Computed values

According to r²SCAN, Nb at the Σ11 (113)[1-10] symmetric tilt grain boundary in fcc Cu (most stable site, one solute atom per 0.85 nm²) has a closest Nb-Cu separation at the solute atom of 2.59 Å, a QTAIM charge of the Nb solute of 1.13 e, an atomic magnetic moment of the Nb solute, Hirshfeld partitioning of 0.00 Bohr magnetons and a niobium solute atomic volume from Voronoi analysis of 13.1 Å³.